First-principles data

GaAuTe2 in I-42d, No. 122 was studied in PBEsol+SOC, where its cell volume per atom equals 29.4 Å3/atom.
NiN in F-43m was studied in DFT (LDA), where its cell volume per atom equals 9.4 Å3/atom.